Computed values

Calculations on LaAu2AgAl2 (P-3m1) with DFT-r2SCAN yield a density of states within about 0.4 eV of the Fermi level of 0.451 states/eV per atom.